Calculated properties

r2SCAN meta-GGA gives Ga on Al's site next to interstitial H in theta-Al2O3 (C2/m) (charge +1, C1 symmetry, local vibrational mode: the 2nd highest of 3, a bend or wag of H across its bonds to O and O) a mode kinetic energy fraction on the defect H of 0.96 and a modal KE fraction (O neighbour, 1.09 Å from defect H) of 0.02.
r2SCAN meta-GGA predicts that an oxygen–selenium defect pair (O_S–Se_S) in molybdenite (MoS2) (No. 194) (2H polytype, at the measured lattice, charge 0, C1 symmetry, local vibrational mode: the 4th highest of 4, mostly of atoms other than the defect's O, in a phonon gap) has a greater of the fractional contributions to the mode kinetic energy from the 2 Mo neighbours 2.06 Å away from the O of the defect of 0.19, a kinetic energy fraction of the mode localized on the smaller contributor of the 2 Mo neighbors at 2.06 Å from the defect O of 0.13, a squared amplitude of the normalized mass-weighted eigenvector on a Se atom close to the defect of 0.12, a squared amplitude of the normalized mass-weighted eigenvector on a S atom close to the defect of 0.08, a squared amplitude of the normalized mass-weighted eigenvector on a Mo atom close to the defect of 0.07 and a kinetic energy fraction of the mode localized on a Mo neighbor at 2.07 Å from the defect O of 0.02.
r2SCAN meta-GGA predicts that Al on Zn's site next to Li on Zn's site in zinc-blende ZnSe (F-43m) (charge 0, Cs symmetry, local vibrational mode: the 5th highest of 6) has a mode kinetic energy fraction on the defect Al of 0.78, a fraction of the mode's kinetic energy on a Se atom 2.42 Å from the defect's Al atom (largest fraction among 3 such atoms) of 0.09, a mode kinetic energy fraction on the defect Li of 0.04, a fraction of the mode's kinetic energy on a Se atom 2.42 Å from the defect's Al atom (2nd largest fraction among 3 such atoms) of 0.03, a 3rd highest kinetic energy distribution (KED) fraction among the 3 selenium atoms 2.42 Å from the defect's aluminum of 0.03 and an angular deviation from ⟨111⟩ of the motion of the aluminum atom in the defect of 27 °.
r2SCAN meta-GGA gives a silicon–vacancy defect pair (Si_Ga–V_Ga) in wurtzite GaN (No. 186) (charge -1, C1 symmetry, local vibrational mode: the 6th highest of 6 found about its light atoms, in a phonon gap) (remark: the defect has a further local mode, which wasn't calculated) a mode kinetic energy fraction on the defect Si of 0.44, a fraction of the mode's kinetic energy on an N atom 1.80 Å from the defect's Si (larger fraction of 2 such atoms) of 0.13, a modal KE fraction (N neighbour, 1.79 Å from defect Si) of 0.09, a kinetic energy distribution (KED) fraction for the more weakly contributing of 2 N atoms located 1.80 Å from the defect Si of 0.05, a squared amplitude of the normalized mass-weighted eigenvector on a Ga atom close to the defect of 0.02 and an angle of the mode eigenvector to the crystallographic c axis at the defect's silicon atom of 23 °.
r2SCAN meta-GGA predicts that a carbon–calcium defect pair (C_O–Ca_Zr) in baddeleyite (ZrO2) (charge +4, at a 3-fold site of O, C1 symmetry, local vibrational mode: the highest of 4) has a mode kinetic energy fraction on the defect C of 0.72, a modal KE fraction (O neighbour, 1.27 Å from defect C) of 0.21 and a modal KE fraction (O neighbour, 1.29 Å from defect C) of 0.06.
r2SCAN meta-GGA gives a hydrogen–hydrogen defect pair (H_i–H_i) in cubic Sc2O3 (charge 0, C1 symmetry, local vibrational mode: the highest of 4, mainly a stretch of H-H) (remark: the structure may be metastable in r2SCAN) a mode kinetic energy fraction on one of the two defect H atoms of 0.52, a mode kinetic energy fraction on the second of the defect's two H atoms of 0.48 and a vibration angle from a ⟨110⟩ direction for one of the two defect H atoms of 11 °.
r2SCAN meta-GGA predicts that a substitutional silicon impurity at the gallium site (Si_Ga) in CuAu-type InGaAs2 (In and Ga in alternate (001) planes (the real alloy is mostly random), charge +1, D2d symmetry, local vibrational mode: the highest of 2, 2-fold degenerate) has a mode kinetic energy fraction on the defect Si of 0.83, a kinetic energy distribution (KED) fraction for the most strongly contributing of 4 As atoms located 2.41 Å from the defect Si of 0.04, a fraction of the mode's kinetic energy on an As atom 2.41 Å from the defect's Si (2nd largest fraction among 4 such atoms) of 0.04, a proportion of the vibrational mode's kinetic energy carried by an As neighbour 2.41 Å away from the Si of the defect (3rd greatest share of 4 such neighbours) of 0.04 and a fraction of the mode's kinetic energy on one As atom 2.41 Å from the defect Si (4th largest among 4 such As atoms) of 0.04.
r2SCAN meta-GGA gives a vacancy–hydrogen defect pair (V_As–H_i) in B3 AlAs (charge -1, Cs symmetry, local vibrational mode: the 2nd highest of 5, a bend or wag of H across its bonds to Al and Al) a mode kinetic energy fraction on the defect H of 0.94 and an angular deviation from ⟨110⟩ of the motion of the hydrogen atom in the defect of 1 °.
r2SCAN meta-GGA gives an aluminum–molybdenum defect pair (Al_In–Mo_In) in bixbyite In2O3 (No. 206) (charge +3, C1 symmetry, local vibrational mode: the 3rd highest of 3 found about its light atoms, mostly of atoms other than the defect's Al, in a phonon gap) (remark: the structure may be metastable in r2SCAN; further local modes may be missing; may lie within the host's longitudinal optical band) a mode kinetic energy fraction on the defect Al of 0.04.
r2SCAN meta-GGA predicts that an aluminum–hydrogen defect pair (Al_Ge–H_i) in α-quartz GeO2 (charge 0, C1 symmetry, local vibrational mode: the 5th highest of 6, in a phonon gap) (remark: may lie within the host's longitudinal optical band) has a mode kinetic energy fraction on the defect Al of 0.35, a fraction of the mode's kinetic energy on an O atom 1.72 Å from the defect's Al (larger fraction of 2 such atoms) of 0.13, a kinetic energy distribution (KED) fraction for the more weakly contributing of 2 O atoms located 1.72 Å from the defect Al of 0.12, a modal KE fraction (nearby Ge, higher value of 2) of 0.10, a normalised kinetic energy distribution (KED) weight of the Ge atom contributing less to the mode out of 2 nearby of 0.08 and a modal KE fraction (O neighbour, 1.73 Å from defect Al) of 0.06.
r2SCAN meta-GGA predicts that a magnesium–silicon defect pair (Mg_Zn–Si_Zn) in wurtzite ZnO (No. 186) (charge +2, Cs symmetry, local vibrational mode: the 3rd highest of 9 found about its light atoms) (remark: further local modes may be missing) has a mode kinetic energy fraction on the defect Si of 0.44, a modal KE fraction (O neighbour, 1.67 Å from defect Si) of 0.34, a modal KE fraction (O neighbour, 1.66 Å from defect Si) of 0.17 and an angle of the mode eigenvector to the crystallographic c axis at the defect's silicon atom of 20 °.
r2SCAN meta-GGA gives an aluminum–nitrogen defect pair (Al_Hf–N_O) in HfZrO4 (No. 7) (polar orthorhombic phase, Hf and Zr in alternate (001) planes, charge +1, at a 3-fold site of O, C1 symmetry, local vibrational mode: the only one, mainly a stretch of O-N) a modal KE fraction (O neighbour, 1.42 Å from defect N) of 0.50 and a mode kinetic energy fraction on the defect N of 0.48.